r2SCAN on r2SCAN+rVV10 geometries predicts that a Pca2_1 ZrO2 (001) slab in vacuum (8 cation layers) (polar axis: c, supercell: 1×2, negative-to-positive face transfer: 1 O²⁻ per 53 Å²) (remark: not checked against measurements) has a vacuum level at the polarization's positive face minus that at its negative face of -0.42 eV.
r2SCAN+rVV10 gives free-standing wz-GaN(0001) (bulk space group P6_3mc, thickness of 6 cation layers) (2×2 surface unit cell, area 35 Å², 1 F⁻ added to the positively charged face and an equal number of H⁺ to the negatively charged face) (remark: not checked against measurements; the relaxation didn't fully converge; unsure, as the film's gap is nearly or fully closed in r2SCAN+rVV10; without spin, though a triplet is lower in r2SCAN+rVV10; it may have no barrier to the lower form; sensitive to the arrangement of H; only metastable) a vacuum level at the polarization's positive face minus that at its negative face of -0.58 eV.